Calculated properties

When an O atom (bonded to 3 Ga at 1.84 to 2.04 Å) in non-crystalline In-Ga oxide of metal composition In:Ga = 1:2 (defect-free, melt-quenched sample 8) is calculated with r2SCAN (remark: such values missed their lab check; a learned potential made the glass), the ¹⁷O QCC (C_Q) is 4.13 MHz and the asymmetry ηQ of the quadrupole coupling tensor is 0.69.

We ran r2SCAN on an O atom (bonded to 3 Ga; 3.34 Å from the defect) at interstitial H (charge -1; as a hydroxyl; nearest metals Ga at 2.3 Å, Ga at 2.3 Å, Ga at 2.4 Å, Ga at 2.5 Å and Ga at 2.9 Å) in amorphous Ga2O3 (remark: not checked against measurements; a learned potential made the glass; metals trap two of the electrons; includes a lasting rearrangement of the glass; without the cell's charged background, about 0.2 eV higher per unit of positive charge; with the core hole its sign may differ) and found that its O 1s binding energy shift without final-state effects, relative to the O average in the defect-free film is 0.16 eV and its initial-state contribution to the O 1s binding energy shift, referenced to the same atom with no defect present is -0.13 eV.